{"compound": "Mo(110), with half a layer of O in threefold hollows (2×1)", "system": "surface Mo atom (bonded to O and 10 Mo, and to O of the adsorbate; 1.2 Å below the adsorbate-free surface's top heavy atom; one of 2 alike) beside reacted N2O (split into N2 (on Mo) and O (on Mo)), coverage 0.89 per nm²", "method": "r2SCAN ΔSCF on r2SCAN+rVV10 geometries", "remark": "other products may be lower", "Mo 3d5/2 core-electron binding energy (CEBE) from EF on a scale anchored to one measured line [eV]": 228.27, "molybdenum 3d5/2 core-electron binding energy shift (ΔCEBE) from the same level in the substrate [eV]": 0.37, "Mo 3d5/2 BE shift from the substrate line (initial-state part only) [eV]": 0.45, "Mo 3d5/2 XPS shift due to final-state effects, measured from the substrate's own peak [eV]": -0.08}
{"compound": "bare (110) surface of rutile SnO2", "system": "Mo atom (in ClMoO2; bonded to 2 O and Cl, and to 3 O of the surface) of the adsorbed product of the step MoO2Cl2 → MoO2Cl* + Cl*, coverage 0.78 per nm²", "method": "r2SCAN ΔSCF on r2SCAN+rVV10 geometries", "remark": "its lab check passed, but had no case like this; its calibration, in a metal, may not carry over; the product may have lower forms; less sure, as electrons probably drifted into a level that the hole pulls down; functionals disagree widely; less sure for a transition metal in a compound", "Mo 3d5/2 BE (vs. E_vac of the adsorbate-free surface, one-point calibration to experiment) [eV]": 238.97}
{"compound": "amorphous SiO2 between Mo(110) electrodes with 1.8 more O per nm²", "system": "mean line of the regular Mo atoms inside the electrode in a stack", "method": "r2SCAN ΔSCF", "remark": "one small model of the interface; the stack has a lower, rebuilt form", "BE(Mo 3d5/2) from the Fermi level after calibration against a single measured line [eV]": 228.07}
{"compound": "Ge(100)-(2×1) with two H atoms per dimer, one at each end", "system": "Mo atom (in ClMoO2; bonded to 2 O and Cl, and to Ge of the surface) of the adsorbed product of the step Ge-H* + MoO2Cl2 → Ge-MoO2Cl* + HCl, coverage 0.78 per nm²", "method": "PBEsol ΔSCF on r2SCAN+rVV10 geometries", "remark": "its lab check passed, but had no case like this; its calibration, in a metal, may not carry over; the product may have lower forms; less sure, as electrons probably drifted into a level that the hole pulls down; less sure for a transition metal in a compound", "Mo 3d5/2 BE (vs. E_vac of the adsorbate-free surface, one-point calibration to experiment) [eV]": 234.85}
{"compound": "bare Al(111) surface", "system": "Mo atom (in Cl3Mo; bonded to 3 Cl, and to 7 Al of the surface) of the adsorbed product of the step MoCl4* → MoCl3* + Cl* (earlier: MoCl5 dissociates at its bond to Cl), coverage 0.91 per nm²", "method": "r2SCAN ΔSCF on r2SCAN+rVV10 geometries", "remark": "its lab check passed, but had no case like this; its calibration, in a metal, may not carry over; the product may have lower forms; less sure for a transition metal in a compound", "Mo 3d5/2 core-electron binding energy (CEBE) from EF on a scale anchored to one measured line [eV]": 227.35}